{"compound": "wurtzite-structure AlN containing 25 at.% magnesium and 25 at.% hafnium relative to total cations", "system": "fully relaxed, one Al₂₄Mg₁₂Hf₁₂N₄₈ SQS, uniform switching through the layered hexagonal (P6_3/mmc) structure", "method": "r2SCAN+rVV10", "remark": "this method missed its lab check; real films switch at far lower fields", "homogeneous-switching coercive field from the path's steepest slope, forward [MV/cm]": 6.7, "intrinsic E_c from the steepest slope of the path (backward) [MV/cm]": 7.5}
{"compound": "Ce-doped polar orthorhombic (Pca2_1) HfO₂ with Ce on 6.25% of cation sites, the dopants filling adjacent cation planes normal to the polar phase's c axis in turn", "system": "zero stress, Hf₃₀Ce₂O₆₄ supercell, homogeneous switching via Pbcm with O atoms crossing the cation planes", "method": "DFT (r2SCAN)", "remark": "the same calculation in r2SCAN+rVV10 missed its lab check; real films switch at far lower fields", "homogeneous-switching coercive field from the path's steepest slope, forward [MV/cm]": 17.4, "intrinsic E_c from the steepest slope of the path (backward) [MV/cm]": 17.4}
{"compound": "polar orthorhombic (Pca21) Hf0.5Zr0.5O2 with Gd on 3.12% of the cation sites, Ga on 3.12% of the cation sites and compensating vacancies on 1.56% of the O sites", "system": "stress-free, one quasi-random Hf15Zr15GdGaO63 cell, uniform polarization reversal with oxygen crossing the cation planes, through Pbcm", "method": "DFT-PBEsol", "remark": "the same calculation in r2SCAN+rVV10 missed its lab check; real films switch at far lower fields", "homogeneous-switching coercive field from the path's steepest slope, forward [MV/cm]": 15.5, "intrinsic E_c from the steepest slope of the path (backward) [MV/cm]": 15.1}
{"compound": "Si-doped polar orthorhombic Hf₀.₅Zr₀.₅O₂ (Pca2₁) with Si on 6.25% of cation sites", "system": "(001) layer under equibiaxial strain of -2%, one Hf₁₅Zr₁₅Si₂O₆₄ special quasi-random cell, domain-wall-free polarization reversal through the tetragonal phase", "method": "DFT-PBEsol", "remark": "the same calculation in r2SCAN+rVV10 missed its lab check; real films switch at far lower fields", "homogeneous-switching coercive field from the path's steepest slope, forward [MV/cm]": 16.4, "intrinsic E_c from the steepest slope of the path (backward) [MV/cm]": 9.4}
{"compound": "polar Pca2₁ phase of Hf₀.₅Zr₀.₅O₂ with 6.25 cat.% Cr and compensating vacancies on 1.56% of O sites", "system": "zero pressure, single Hf₁₅Zr₁₅Cr₂O₆₃ SQS realization, uniform (no nucleation or domain walls) switching via Pbcm with through-plane O displacement past the cations", "method": "DFT (LDA)", "remark": "the same calculation in r2SCAN+rVV10 missed its lab check; real films switch at far lower fields", "homogeneous-switching coercive field from the path's steepest slope, forward [MV/cm]": 20.5, "intrinsic E_c from the steepest slope of the path (backward) [MV/cm]": 17.4}
{"compound": "wurtzite-structure ZnO containing 8.33 at.% lithium and 8.33 at.% gallium relative to total cations", "system": "fully relaxed, one Zn₄₀Li₄Ga₄O₄₈ SQS, uniform switching through the layered hexagonal (P6_3/mmc) structure", "method": "DFT (LDA)", "remark": "the same calculation in r2SCAN+rVV10 missed its lab check; real films switch at far lower fields", "homogeneous-switching coercive field from the path's steepest slope, forward [MV/cm]": 15.3, "intrinsic E_c from the steepest slope of the path (backward) [MV/cm]": 14.3}
{"compound": "cation–anion codoped Pca2₁ HfO₂ (Ta on 12.5% of cation sites, N on 6.25% of anion sites)", "system": "zero stress, single Hf₂₈Ta₄O₆₀N₄ SQS cell, homogeneous polarization switching with polar and spacer layers interchanged", "method": "DFT-PBEsol", "remark": "the same calculation in r2SCAN+rVV10 missed its lab check; real films switch at far lower fields", "homogeneous-switching coercive field from the path's steepest slope, forward [MV/cm]": 15.1, "intrinsic E_c from the steepest slope of the path (backward) [MV/cm]": 10.9}
{"compound": "wurtzite-structure GaN containing 16.7 at.% magnesium and 16.7 at.% silicon relative to total cations", "system": "fully relaxed, one Ga₃₂Mg₈Si₈N₄₈ SQS, uniform switching through the layered hexagonal (P6_3/mmc) structure", "method": "r2SCAN+rVV10", "remark": "this method missed its lab check; real films switch at far lower fields", "homogeneous-switching coercive field from the path's steepest slope, forward [MV/cm]": 42.4, "intrinsic E_c from the steepest slope of the path (backward) [MV/cm]": 43.7}
{"compound": "polar Pca2₁ phase of ZrO₂ with 6.25 cat.% Cr and compensating vacancies on 1.56% of O sites", "system": "zero stress, single Zr₃₀Cr₂O₆₃ SQS cell, homogeneous polarization switching with polar and spacer layers interchanged", "method": "DFT (LDA)", "remark": "the same calculation in r2SCAN+rVV10 missed its lab check; real films switch at far lower fields", "homogeneous-switching coercive field from the path's steepest slope, forward [MV/cm]": 8.2, "intrinsic E_c from the steepest slope of the path (backward) [MV/cm]": 5.6}
{"compound": "polar Pca2₁ phase of Hf₀.₅Zr₀.₅O₂ with 6.25 cat.% Y and compensating vacancies on 1.56% of O sites", "system": "film orientation (111), biaxial strain -1%, one Hf₁₅Zr₁₅Y₂O₆₃ SQS, switching path: uniform, via Pbcm, oxygen through the cation planes", "method": "DFT (r2SCAN)", "remark": "the same calculation in r2SCAN+rVV10 missed its lab check; real films switch at far lower fields", "homogeneous-switching coercive field from the path's steepest slope, forward [MV/cm]": 17.4, "intrinsic E_c from the steepest slope of the path (backward) [MV/cm]": 16.5}
{"compound": "cation–anion codoped Pca2₁ Hf₀.₅Zr₀.₅O₂ (La on 6.25% of cation sites, F on 3.12% of anion sites)", "system": "stress-free, single Hf₁₅Zr₁₅La₂O₆₂F₂ special quasirandom structure, collective polarization reversal through the nonpolar tetragonal intermediate", "method": "r2SCAN+rVV10", "remark": "this method missed its lab check; real films switch at far lower fields", "homogeneous-switching coercive field from the path's steepest slope, forward [MV/cm]": 11.7, "intrinsic E_c from the steepest slope of the path (backward) [MV/cm]": 10.4}
{"compound": "polar orthorhombic HfO₂ containing Zr on 75% of the cation sites in a planar arrangement, adjacent cation planes normal to the a axis being filled in turn", "system": "stress-free Zr₂₄Hf₈O₆₄ supercell, uniform polarization switching with interchange of the polar and nonpolar layers", "method": "DFT-PBEsol", "remark": "the same calculation in r2SCAN+rVV10 missed its lab check; another path to the same state is lower; real films switch at far lower fields", "homogeneous-switching coercive field from the path's steepest slope, forward [MV/cm]": 16.9, "intrinsic E_c from the steepest slope of the path (backward) [MV/cm]": 16.8}
{"compound": "wurtzite GaN alloyed with Sc at 8.33% of the cation sites", "system": "(0001) thin film, in-plane biaxial strain +2%, one Ga₄₄Sc₄N₄₈ quasirandom supercell, homogeneous ferroelectric switching along the path through the planar h-BN-like configuration", "method": "r2SCAN+rVV10", "remark": "this method missed its lab check; real films switch at far lower fields", "homogeneous-switching coercive field from the path's steepest slope, forward [MV/cm]": 33.2, "intrinsic E_c from the steepest slope of the path (backward) [MV/cm]": 33.2}
{"compound": "Pca2₁ Hf₀.₅Zr₀.₅O₂ with Gd on 3.12% and Ta on 3.12% of the cation sites", "system": "stress-free, single Hf₁₅Zr₁₅GdTaO₆₄ special quasirandom structure, collective polarization reversal through the nonpolar tetragonal intermediate", "method": "DFT (LDA)", "remark": "the same calculation in r2SCAN+rVV10 missed its lab check; real films switch at far lower fields", "homogeneous-switching coercive field from the path's steepest slope, forward [MV/cm]": 13.6, "intrinsic E_c from the steepest slope of the path (backward) [MV/cm]": 13.7}
{"compound": "Pca2₁ ZrO₂ with Ga on 3.12% and Nb on 3.12% of the cation sites", "system": "zero pressure, single Zr₃₀GaNbO₆₄ SQS realization, uniform (no nucleation or domain walls) switching via Pbcm with through-plane O displacement past the cations", "method": "DFT (LDA)", "remark": "the same calculation in r2SCAN+rVV10 missed its lab check; real films switch at far lower fields", "homogeneous-switching coercive field from the path's steepest slope, forward [MV/cm]": 13.0, "intrinsic E_c from the steepest slope of the path (backward) [MV/cm]": 12.7}
{"compound": "polar Pca2₁ phase of ZrO₂ with 6.25 cat.% Sc and compensating vacancies on 1.56% of O sites", "system": "ε = -2% (biaxial), (001) film, Zr₃₀Sc₂O₆₃ SQS supercell, uniform P reversal, spacer and polar layers trading places", "method": "DFT (LDA)", "remark": "the same calculation in r2SCAN+rVV10 missed its lab check; real films switch at far lower fields", "homogeneous-switching coercive field from the path's steepest slope, forward [MV/cm]": 11.3, "intrinsic E_c from the steepest slope of the path (backward) [MV/cm]": 9.5}
{"compound": "Ga,Sc-codoped polar orthorhombic (Pca2_1) Hf₀.₅Zr₀.₅O₂ with Ga on 6.25% and Sc on 6.25% of the cation sites and compensating vacancies on 3.12% of the O sites", "system": "zero pressure, single Hf₁₄Zr₁₄Ga₂Sc₂O₆₂ SQS realization, uniform (no nucleation or domain walls) switching via Pbcm with through-plane O displacement past the cations", "method": "DFT (LDA)", "remark": "the same calculation in r2SCAN+rVV10 missed its lab check; a more distorted form of the stress-free polar phase is lower; includes an atom's hop to another site; real films switch at far lower fields", "homogeneous-switching coercive field from the path's steepest slope, forward [MV/cm]": 15.3, "intrinsic E_c from the steepest slope of the path (backward) [MV/cm]": 18.2}
{"compound": "polar Pca2₁ phase of Hf₀.₅Zr₀.₅O₂ with 6.25 cat.% Sc and compensating vacancies on 1.56% of O sites", "system": "ε = +2% (biaxial), (001) film, Hf₁₅Zr₁₅Sc₂O₆₃ SQS supercell, uniform P reversal, spacer and polar layers trading places", "method": "DFT (LDA)", "remark": "the same calculation in r2SCAN+rVV10 missed its lab check; real films switch at far lower fields", "homogeneous-switching coercive field from the path's steepest slope, forward [MV/cm]": 29.6, "intrinsic E_c from the steepest slope of the path (backward) [MV/cm]": 25.5}
{"compound": "wurtzite GaN alloyed with Sc at 33.3% of the cation sites", "system": "(0001) thin film, in-plane biaxial strain 0%, one Ga₃₂Sc₁₆N₄₈ quasirandom supercell, homogeneous ferroelectric switching along the path through the planar h-BN-like configuration", "method": "DFT (r2SCAN)", "remark": "the same calculation in r2SCAN+rVV10 missed its lab check; real films switch at far lower fields", "homogeneous-switching coercive field from the path's steepest slope, forward [MV/cm]": 26.0, "intrinsic E_c from the steepest slope of the path (backward) [MV/cm]": 26.0}
{"compound": "w-Al₀.₇₅Sc₀.₂₅N with 12.5% Ge and 4.17% compensating vacancies on the cation sublattice", "system": "fully relaxed, one Al₂₈Sc₁₂Ge₆N₄₈ SQS, uniform switching through the layered hexagonal (P6_3/mmc) structure", "method": "r2SCAN+rVV10", "remark": "this method missed its lab check; real films switch at far lower fields", "homogeneous-switching coercive field from the path's steepest slope, forward [MV/cm]": 19.7, "intrinsic E_c from the steepest slope of the path (backward) [MV/cm]": 20.5}
{"compound": "polar orthorhombic (Pca21) HfO2 with Al on 6.25% of the cation sites and compensating vacancies on 1.56% of the O sites", "system": "(001) film at -1% biaxial strain, one quasi-random Hf30Al2O63 cell, uniform polarization reversal with oxygen crossing the cation planes, through Pbcm", "method": "DFT-PBEsol", "remark": "the same calculation in r2SCAN+rVV10 missed its lab check; real films switch at far lower fields", "homogeneous-switching coercive field from the path's steepest slope, forward [MV/cm]": 18.8, "intrinsic E_c from the steepest slope of the path (backward) [MV/cm]": 15.6}
{"compound": "Si-doped polar orthorhombic (Pca2_1) ZrO₂ with Si on 6.25% of the cation sites and uncompensated vacancies on 1.56% of the O sites", "system": "zero stress, single Zr₃₀Si₂O₆₃ SQS cell, homogeneous polarization switching with polar and spacer layers interchanged", "method": "r2SCAN+rVV10", "remark": "this method missed its lab check; real films switch at far lower fields", "homogeneous-switching coercive field from the path's steepest slope, forward [MV/cm]": 20.3, "intrinsic E_c from the steepest slope of the path (backward) [MV/cm]": 6.5}
{"compound": "cation–anion codoped Pca2₁ ZrO₂ (La on 12.5% of cation sites, F on 6.25% of anion sites)", "system": "stress-free, single Zr₂₈La₄O₆₀F₄ special quasirandom structure, collective polarization reversal through the nonpolar tetragonal intermediate", "method": "DFT (LDA)", "remark": "the same calculation in r2SCAN+rVV10 missed its lab check; real films switch at far lower fields", "homogeneous-switching coercive field from the path's steepest slope, forward [MV/cm]": 6.9, "intrinsic E_c from the steepest slope of the path (backward) [MV/cm]": 2.3}
{"compound": "polar orthorhombic (Pca21) HfO2 with V on 6.25% of the cation sites and N on 3.12% of the anion sites", "system": "stress-free, one quasi-random Hf30V2O62N2 cell, uniform polarization reversal with oxygen crossing the cation planes, through Pbcm", "method": "DFT (LDA)", "remark": "the same calculation in r2SCAN+rVV10 missed its lab check; real films switch at far lower fields", "homogeneous-switching coercive field from the path's steepest slope, forward [MV/cm]": 18.6, "intrinsic E_c from the steepest slope of the path (backward) [MV/cm]": 18.5}
{"compound": "polar Pca2₁ phase of Hf₀.₅Zr₀.₅O₂ with 18.8 cat.% In and compensating vacancies on 4.69% of O sites", "system": "zero stress, single Hf₁₃Zr₁₃In₆O₆₁ SQS cell, homogeneous polarization switching with polar and spacer layers interchanged", "method": "DFT (r2SCAN)", "remark": "the same calculation in r2SCAN+rVV10 missed its lab check; the polar phase is strongly distorted; a more distorted form of the stress-free polar phase is lower; real films switch at far lower fields", "homogeneous-switching coercive field from the path's steepest slope, forward [MV/cm]": 10.9, "intrinsic E_c from the steepest slope of the path (backward) [MV/cm]": 7.2}
{"compound": "polar Pca2₁ phase of HfO₂ with 3.12 cat.% Mg and compensating vacancies on 1.56% of O sites", "system": "(001) layer under equibiaxial strain of -1%, one Hf₃₁MgO₆₃ special quasi-random cell, domain-wall-free polarization reversal through the tetragonal phase", "method": "r2SCAN+rVV10", "remark": "this method missed its lab check; real films switch at far lower fields", "homogeneous-switching coercive field from the path's steepest slope, forward [MV/cm]": 16.8, "intrinsic E_c from the steepest slope of the path (backward) [MV/cm]": 14.8}
{"compound": "Hf₀.₂₅Zr₀.₇₅O₂ (Pca2₁)", "system": "stress-free, single Zr₂₄Hf₈O₆₄ special quasirandom structure, collective polarization reversal through the nonpolar tetragonal intermediate", "method": "r2SCAN+rVV10", "remark": "this method missed its lab check; real films switch at far lower fields", "homogeneous-switching coercive field from the path's steepest slope, forward [MV/cm]": 12.9, "intrinsic E_c from the steepest slope of the path (backward) [MV/cm]": 12.8}
{"compound": "cation–anion codoped Pca2₁ HfO₂ (Nb on 12.5% of cation sites, N on 6.25% of anion sites)", "system": "zero stress, single Hf₂₈Nb₄O₆₀N₄ SQS cell, homogeneous polarization switching with polar and spacer layers interchanged", "method": "r2SCAN+rVV10", "remark": "this method missed its lab check; real films switch at far lower fields", "homogeneous-switching coercive field from the path's steepest slope, forward [MV/cm]": 15.4, "intrinsic E_c from the steepest slope of the path (backward) [MV/cm]": 11.1}
{"compound": "Pca2₁ Hf₀.₅Zr₀.₅O₂ with Ca on 6.25% and W on 6.25% of the cation sites", "system": "stress-free, single Hf₁₄Zr₁₄Ca₂W₂O₆₄ special quasirandom structure, collective polarization reversal through the nonpolar tetragonal intermediate", "method": "r2SCAN+rVV10", "remark": "this method missed its lab check; real films switch at far lower fields", "homogeneous-switching coercive field from the path's steepest slope, forward [MV/cm]": 8.9, "intrinsic E_c from the steepest slope of the path (backward) [MV/cm]": 9.6}
{"compound": "polar Pca2₁ phase of ZrO₂ with 6.25 cat.% Fe and compensating vacancies on 1.56% of O sites", "system": "zero pressure, single Zr₃₀Fe₂O₆₃ SQS realization, uniform (no nucleation or domain walls) switching via Pbcm with through-plane O displacement past the cations", "method": "DFT (r2SCAN)", "remark": "the same calculation in r2SCAN+rVV10 missed its lab check; real films switch at far lower fields", "homogeneous-switching coercive field from the path's steepest slope, forward [MV/cm]": 13.8, "intrinsic E_c from the steepest slope of the path (backward) [MV/cm]": 13.0}
{"compound": "wurtzite Al₀.₇₅Sc₀.₂₅N alloyed with B at 8.33% of the cation sites", "system": "(0001) thin film, in-plane biaxial strain -3%, one Al₃₂Sc₁₂B₄N₄₈ quasirandom supercell, homogeneous ferroelectric switching along the path through the planar h-BN-like configuration", "method": "r2SCAN+rVV10", "remark": "this method missed its lab check; real films switch at far lower fields", "homogeneous-switching coercive field from the path's steepest slope, forward [MV/cm]": 32.3, "intrinsic E_c from the steepest slope of the path (backward) [MV/cm]": 32.8}
{"compound": "ZrO₂ (Pca2₁)", "system": "-3% biaxially strained (111) film, homogeneous polarization reversal, O ions traversing the metal planes, Pbcm path", "method": "DFT (r2SCAN)", "remark": "the same calculation in r2SCAN+rVV10 missed its lab check; real films switch at far lower fields", "homogeneous-switching coercive field from the path's steepest slope, forward [MV/cm]": 12.6, "intrinsic E_c from the steepest slope of the path (backward) [MV/cm]": 12.6}